PBEsol run on AlGe (space group Cmc2_1) finished: enthalpy of formation = 0.08 eV/atom
HSE06 run on Rb2LaBiTe4 (space group P2/m) finished: enthalpy of formation = -1.18 eV/atom
PBEsol run on ZrVCo (space group Imma) finished: enthalpy of formation = -0.27 eV/atom
vdW-DF-C09 run on Ba3Mg3Sb2AsH3 (space group R3) finished: enthalpy of formation = -0.91 eV/atom
r2SCAN+rVV10 run on In7P5As2 (space group R3m) (remark: doubtful: it includes the strain energy of another functional's geometry) finished: enthalpy of formation = -0.34 eV/atom
PET-MAD-S 1.6 (machine-learned potential) run on Zn2CdAl2 (space group I4/mmm) finished: enthalpy of formation = 0.10 eV/atom
LDA run on LaGeAl (space group P-6m2) finished: enthalpy of formation = -0.74 eV/atom
PBEsol+SOC run on TaWGe2Si2 (space group C2/m) (remark: doubtful: it includes the strain energy of another functional's geometry) finished: enthalpy of formation = -0.28 eV/atom
rVV10 run on BiSb3Se6 (space group Pm) finished: enthalpy of formation = -0.29 eV/atom
HSE06 run on KSr3Zn2 (space group P4mm) (remark: doubtful: it includes the strain energy of another functional's geometry) finished: enthalpy of formation = 0.00 eV/atom
HSE06 run on ScCoPdIn (space group F-43m) finished: enthalpy of formation = -0.78 eV/atom
r2SCAN run on NiP2 (space group Pnnm) finished: enthalpy of formation = -0.43 eV/atom; vs lab value: NiP2 (C2/c): formation enthalpy = -30.9 kcal/mol (298 K)
PBEsol run on Ta3Nb2CN4 (space group P3m1) finished: enthalpy of formation = -1.14 eV/atom
vdW-DF3-opt2 run on ZnS (space group P4_2/mnm) finished: enthalpy of formation = -0.84 eV/atom; vs lab value: ZnS (phase not stated): formation enthalpy = -202.9 kJ/mol (298 K)
LDA run on LaScRhSi2 (space group I-4m2) (remark: doubtful: it includes the strain energy of another functional's geometry) finished: enthalpy of formation = -0.93 eV/atom
r2SCAN+SOC run on NaSr2LaSe4 (space group P2/m) finished: enthalpy of formation = -2.18 eV/atom
SCAN+rVV10 run on YRuZnSi2 (space group I-4m2) (remark: doubtful: it includes the strain energy of another functional's geometry) finished: enthalpy of formation = -0.66 eV/atom
r2SCAN run on NaS3 (space group Imm2) finished: enthalpy of formation = -0.54 eV/atom
HSE06 run on Sc3InY2N6 (space group Pmmm) finished: enthalpy of formation = -1.59 eV/atom
LDA run on YScSb2 (space group R-3m) finished: enthalpy of formation = -1.13 eV/atom
HSE06 run on VNb3CN3 (space group P3m1) finished: enthalpy of formation = -1.00 eV/atom
PET-OMat-S (machine-learned potential) run on MgZnSe2 (space group R3m) finished: enthalpy of formation = -0.97 eV/atom
PBEsol run on MgZn2S3 (space group P-4m2) finished: enthalpy of formation = -1.02 eV/atom
r2SCAN run on Ba3Sr3Te2Se4 (space group C2) finished: enthalpy of formation = -2.25 eV/atom